Calculated properties

* V5CAs3 (space group P6_3/mcm, #193), vanadium-site Mn (Mn_V) (8-fold site), 1 of 20 replaced: r2SCAN+rVV10 (remark: doubtful: it includes the strain energy of another functional's geometry) substitution energy 0.43 eV